DFT results

* one adsorbed Cu atom on an Ir(110) substrate: GGA-PBEsol distance to the nearest Ir atom (at its lowest site) 2.47 Å, height above the clean surface's outermost atom (at its lowest site) 1.19 Å, Bader charge (at its lowest site) 0.20 e, magnitude of its Hirshfeld spin moment (at its lowest site) 0.00 μB